Q: What does r2SCAN give for monoclinic GaInBa2O5 (space group Cm)?
A: The d_min(Ga–first shell) is 1.831 Å and the longest Ga–X distance (X = first-shell neighbor) is 2.132 Å.

Q: What does r2SCAN give for In5GaN5As (space group Cm)?
A: The d_min(Ga–first shell) is 2.019 Å and the longest Ga–X distance (X = first-shell neighbor) is 2.110 Å.

Task: estimate the HSE06+D3 result for trigonal GaSF (space group P3m1) (pressurized to 1 GPa) (remark: doubtful: two programs disagree under rVV10).
Answer: d_min(Ga–first shell) 1.760 Å and longest Ga–X distance (X = first-shell neighbor) 1.760 Å